Calculated properties

Pd2ZnSi (space group P21) / RPBE (remark: +0.81 eV and +0.65 eV on other faces) / DFT-RPBE adsorption energy of atomic hydrogen minus that of CO 0.93 eV